First-principles data

Al2In2P2AsSb in P1 was studied in AM05, where its energy of mixing from In4P2AsSb and Al4P2AsSb in the I-4 structure equals 0.419 meV/atom.